At the PW91 level, SnMgO2 [P4mm] shows a computed E_g (direct) of 2.103 eV.
According to vdW-DF, Pt2GeSi [Pmn21] (+1% biaxial strain in the (010) plane, other dimensions held) has an electronic density of states near the Fermi level (within about 0.2 eV) of 0.240 states/eV per atom.
At the PBEsol level, ZnMnO3 [R32] ((0001) plane strained biaxially by +3%, remaining dimensions unchanged) (remark: doubtful) shows an orientationally averaged effective hole mass (harmonic average) of 5.244 m₀ and an E(ε) − E(0) of 24.47 meV per atom.
According to LDA, HfSSe [P3m1] (-0.75% uniaxial strain along [1-100]) has a mean atomic volume of 22 Å³/atom.